{"compound": "Sr3IrO6", "space_group": "P21/c", "system": "(010) surface", "method": "DFT-r2SCAN", "specific surface energy [J m⁻²]": 1.17}
{"compound": "lithium platinum silicide (Li2PtSi3)", "space_group": "P63/mmc, No. 194", "system": "(10-12) surface", "method": "DFT-r2SCAN", "specific surface energy [J m⁻²]": 1.06}
{"compound": "NaBaHfSbO6(110) surface", "space_group": "P21/m, No. 11", "method": "DFT-r2SCAN", "remark": "may be polar", "specific surface energy [J m⁻²]": 1.29}
{"compound": "SrPtSi4O10", "space_group": "P4/ncc", "system": "(001) surface", "method": "DFT-r2SCAN", "specific surface energy [J m⁻²]": 0.69}
{"compound": "Li2Ca6Mg3ZrS12", "space_group": "C2", "system": "(010) surface", "method": "r2SCAN+rVV10", "specific surface energy [J m⁻²]": 0.68}
{"compound": "iron cobalt arsenide (FeCoAs)", "space_group": "F-43m, No. 216", "system": "(110) surface", "method": "DFT-r2SCAN", "specific surface energy [J m⁻²]": 1.69}
{"compound": "Mg-Bi compound Mg4Bi3", "space_group": "P-3m1, No. 164", "system": "(0001) surface", "method": "r2SCAN+rVV10", "specific surface energy [J m⁻²]": 0.25}
{"compound": "hafnium copper arsenide (HfCu2As2)", "space_group": "P-3m1, No. 164", "system": "(0001) surface", "method": "DFT-r2SCAN", "specific surface energy [J m⁻²]": 0.50}
{"compound": "Sc2SnO", "space_group": "P3121", "system": "(10-10) surface", "method": "DFT-r2SCAN", "specific surface energy [J m⁻²]": 1.10}
{"compound": "IrPd3Sb4", "space_group": "P-3m1", "system": "(10-11) surface", "method": "DFT-r2SCAN", "specific surface energy [J m⁻²]": 0.79}
{"compound": "Gd-Al compound GdAl", "space_group": "Pbcm, No. 57", "system": "(100) surface", "method": "DFT-r2SCAN", "specific surface energy [J m⁻²]": 1.19}
{"compound": "CuBS2", "space_group": "Pna21", "system": "(100) surface", "method": "r2SCAN+rVV10", "specific surface energy [J m⁻²]": 0.54}